Calculated properties

1. TiMo3Te8 [Pmm2], neutral Ti-on-Mo antisite (site 2 of 3), 24-atom cell: rVV10 D(E) averaged from about 0.4 eV below to about 0.4 eV above E_F 0.742 states/eV per atom
2. Ga1 Pt1 Si1 [F4̄3m], Cu incorporated on the Si sublattice, on 1 of 8 sublattice sites: r²SCAN D(E) averaged from about 0.4 eV below to about 0.4 eV above E_F 0.366 states/eV per atom
3. NiCu5Al4 [P3m1]: LDA D(E) averaged from about 0.4 eV below to about 0.4 eV above E_F 0.495 states/eV per atom
4. In6 S2 Se3 [C2/m], neutral native S interstitial, 33-atom host supercell: MS0 D(E) averaged from about 0.4 eV below to about 0.4 eV above E_F 0.251 states/eV per atom
5. CaRh2O6 [P-31m], neutral Rh interstitial, 27-atom cell: OFR2 D(E) averaged from about 0.4 eV below to about 0.4 eV above E_F 0.532 states/eV per atom, spin polarisation in the vicinity of the Fermi level -13.51 %, net magnetic moment of the simulation cell (spin only) 8.76 Bohr magnetons, largest local magnetic moment (spin contribution) 0.847 Bohr magnetons
6. Ir11 Pd1 Ta4 [Ama2], distant pair: GGA-PBEsol D(E) averaged from about 0.4 eV below to about 0.4 eV above E_F 0.399 states/eV per atom
7. C5 Nb1 Si3 Ta1 [P3m1], W incorporated on the Ta sublattice, on 1 of 4 sublattice sites: r²SCAN+SOC D(E) averaged from about 0.4 eV below to about 0.4 eV above E_F 0.319 states/eV per atom
8. Ga1 Mn8 Ti3 [P3m1], Sc incorporated on the Ti sublattice (next to 1 Ga, 12 Mn and 3 Ti), on 1 of 9 sublattice sites: LDA D(E) averaged from about 0.4 eV below to about 0.4 eV above E_F 1.149 states/eV per atom